DFT results

Task: estimate the LDA result for HfTa2Si6 [C222].
Answer: electronic density of states near the Fermi level (within about 0.2 eV) 0.212 states/eV per atom

Q: What does PBEsol give for Al₃FeCo₂Ni₂ [I4mm, tetragonal]?
A: The enthalpy of formation is -0.48 eV/atom.

Q: What does LDA give for W2CuAl5 [Cmmm] (under +1.6% of biaxial strain in the (110) plane)?
A: The electronic density of states near the Fermi level (within about 0.4 eV) is 0.195 states/eV per atom.

Task: estimate the LDA result for a neutral In vacancy in L12 Ag3In [Pm-3m] (32-atom cell) (remark: doubtful: the k-mesh, or the interpolation on it, may be too coarse).
Answer: electronic density of states near the Fermi level (within about 0.4 eV) 0.282 states/eV per atom

Task: estimate the SevenNet-l3i5 (machine-learned potential) result for half-Heusler TiNiSi (110) (7.8 Å slab).
Answer: surface formation energy 1.90 J m-2

Q: What does r²SCAN+D4 give for the (10-10) surface of wurtzite AlAs [P63mc] (17.4 Å film)?
A: The EA is 3.72 eV.
Measurements on AlAs (F-43m) find an electron affinity of 3.56 eV.

Q: What does PBE give for a titanium-on-yttrium substitution (Ti(Y)) in sodium yttrium tetrafluoride (NaYF₄) [R3̄m, rhombohedral] (1 of 4 replaced)?
A: The total spin magnetic moment of the cell is 1 Bohr magnetons and the highest spin magnetic moment among all atomic sites is 0.712 Bohr magnetons.

Task: estimate the PBEsol result for Mn2ZnS3 [Immm] (remark: not the ground state).
Answer: cell volume per atom 15.5 Å3/atom

Task: estimate the r²SCAN+D3(BJ) result for a sheet of 2H-WSSe [P63mc] (3 layers).
Answer: directional harmonic mean hole mass ⟨1/m_h*⟩⁻¹ 1.094 mₑ

Task: estimate the LDA result for an antimony-on-germanium substitution (Sb(Ge)) in GeSiO₄ [I4₁md, tetragonal] (1 of 6 replaced) (remark: doubtful: it includes the strain energy of another functional's geometry).
Answer: substitution energy 4.02 eV

Q: What does PBE give for the (001) surface of In2WO6 [P42/mnm] (4.8 Å film)?
A: The mean distance to the closest neighbouring atom is 1.980 Å, the slab thickness d between the centres of the outermost atoms is 2.930 Å and the closest atom–atom distance is 1.933 Å.

Q: What does PBEsol give for the (001) surface of B33 ZrNi [Cmcm] (6.1 Å film)?
A: The electronic density of states near the Fermi level (within about 0.2 eV) is 1.079 states/eV per atom.